[r²SCAN] orthorhombic hafnium monoboride (Pnma, #62), lattice fixed to that of TiB: density of states N(E) averaged over approximately E_F ± 0.2 eV = 0.455 states/eV per atom
[OFR2] cubic Cu4HfZn (F-43m, #216): density of states N(E) averaged over approximately E_F ± 0.2 eV = 0.186 states/eV per atom
[HSE06] cubic AlOSc3 (Pm-3m, #221): density of states N(E) averaged over approximately E_F ± 0.2 eV = 0.511 states/eV per atom
[HISS] tetragonal Al7Lu2Mg (P-4m2, #115) (remark: doubtful): density of states N(E) averaged over approximately E_F ± 0.2 eV = 0.301 states/eV per atom
[rMS-RPBEl] RuB2-type osmium diboride, under biaxial strain of +1% in the (001) plane: density of states N(E) averaged over approximately E_F ± 0.2 eV = 0.202 states/eV per atom, elastic strain energy = 3.780 meV/atom, mean in-plane stress (negative in compression) = 6.587 GPa
[GGA-PBEsol] D019 Co3W, under biaxial strain of -1.5% in the (10-10) plane: density of states N(E) averaged over approximately E_F ± 0.2 eV = 0.810 states/eV per atom, spin polarization near E_F = -1.24 %, maximum spin magnetic moment on a single atom = 0.244 μ_B, elastic strain energy = 9.787 meV/atom, mean in-plane stress (negative in compression) = -9.350 GPa
[vdW-DF] δ-AuSn (P63/mmc, #194), under biaxial strain of -1.2% in the (0001) plane: density of states N(E) averaged over approximately E_F ± 0.2 eV = 0.375 states/eV per atom, mean Fermi speed = 10.90 10⁵ m/s, elastic strain energy = 1.675 meV/atom, mean in-plane stress (negative in compression) = -0.906 GPa
[HSE12] orthorhombic Ca2Pt2Sn (Immm, #71): density of states N(E) averaged over approximately E_F ± 0.2 eV = 0.367 states/eV per atom
[WC] trigonal CMo2 (P-3m1, #164), under biaxial strain of -0.75% in the (10-10) plane: density of states N(E) averaged over approximately E_F ± 0.2 eV = 0.467 states/eV per atom, mean Fermi speed = 6.429 10⁵ m/s, elastic strain energy = 2.437 meV/atom, mean in-plane stress (negative in compression) = -4.377 GPa
[AM05] tetragonal AlPd3Pt4 (I4/mmm, #139): density of states N(E) averaged over approximately E_F ± 0.2 eV = 1.098 states/eV per atom
[r²SCAN+D3(BJ)] Sc2Rh6B (Fm-3m): density of states N(E) averaged over approximately E_F ± 0.2 eV = 0.585 states/eV per atom
[LDA] hexagonal hafnium nitride (P63/mmc, #194), lattice fixed to that of NbN: density of states N(E) averaged over approximately E_F ± 0.2 eV = 0.276 states/eV per atom, mean Fermi speed = 5.779 10⁵ m/s
[GGA-PBEsol] orthorhombic MnTi3 (Immm, #71), pressure: 3 GPa: density of states N(E) averaged over approximately E_F ± 0.2 eV = 0.948 states/eV per atom, mean Fermi speed = 2.762 10⁵ m/s
[WC] L21 Co2GeMn, under uniaxial strain of +1.6% in the [111] direction, other dimensions fixed: density of states N(E) averaged over approximately E_F ± 0.2 eV = 0.332 states/eV per atom, mean Fermi speed = 4.906 10⁵ m/s, spin polarization near E_F = 97.42 %, maximum spin magnetic moment on a single atom = 2.938 μ_B; vs observed: unstrained Co2GeMn (Fm-3m): ordered moment 3.61 μB (for Mn, spin moment, neutron scattering)
[r²SCAN] ZrNi2Cu3 (P6/mmm): density of states N(E) averaged over approximately E_F ± 0.2 eV = 0.532 states/eV per atom, intraband plasma frequency ω_p (isotropic average) = 4.243 eV, in-plane Drude plasma frequency = 3.422 eV, intraband plasma energy for polarisation parallel to the c axis = 5.531 eV, ⟨ρλ⟩ (orientational average) = 12.96 10⁻¹⁶ Ω m², ρλ figure of merit for basal-plane transport = 18.52 10⁻¹⁶ Ω m²
[optB88-vdW] tetragonal Ag2Pd3Zn (P4/mmm, #123): density of states N(E) averaged over approximately E_F ± 0.2 eV = 0.305 states/eV per atom
[HSE06] orthorhombic B2Cr3V (Fmm2, #42), under uniaxial strain of +1.6% in the [001] direction, other dimensions fixed: density of states N(E) averaged over approximately E_F ± 0.2 eV = 0.479 states/eV per atom, elastic strain energy = 4.489 meV/atom, axial stress under uniaxial loading (tensile positive) = 9.093 GPa
[MS-B86bl] MgTaCo2 (P4/mmm), +0.8% biaxial strain in the (001) plane: density of states N(E) averaged over approximately E_F ± 0.2 eV = 0.522 states/eV per atom, mean Fermi speed = 3.721 10⁵ m/s, spin polarization near E_F = 34.93 %, maximum spin magnetic moment on a single atom = 0.949 μ_B
[r²SCAN+rVV10] infinite-layer SrCuO2 (P4/mmm), +4.5% shear strain between [110] and [001]: density of states N(E) averaged over approximately E_F ± 0.2 eV = 0.173 states/eV per atom, mean Fermi speed = 6.950 10⁵ m/s
[rVV10] trigonal ordered SnS0.5Se0.5Te (P3m1, #156), under biaxial strain of -1% in the (0001) plane (remark: doubtful: it relaxed to a cell whose proportions differ from the given one's by over 8%): density of states N(E) averaged over approximately E_F ± 0.2 eV = 0.420 states/eV per atom, elastic strain energy = 1.090 meV/atom, mean in-plane stress (negative in compression) = -0.491 GPa
[HSE06] eta-AuSn4 (Ccce, #68), under uniaxial strain of +1.6% in the [001] direction, other dimensions fixed: density of states N(E) averaged over approximately E_F ± 0.2 eV = 0.399 states/eV per atom, elastic strain energy = 1.771 meV/atom, axial stress under uniaxial loading (tensile positive) = 1.425 GPa
[HISS] tetragonal Fe2TaZr (P4/mmm, #123): density of states N(E) averaged over approximately E_F ± 0.2 eV = 0.510 states/eV per atom, maximum spin magnetic moment on a single atom = 3.118 μ_B
[LDA] rhombohedral CN3Ti3V (R3m, #160): density of states N(E) averaged over approximately E_F ± 0.2 eV = 0.419 states/eV per atom
[LDA] ZrSi2 (Cmcm): density of states N(E) averaged over approximately E_F ± 0.2 eV = 0.257 states/eV per atom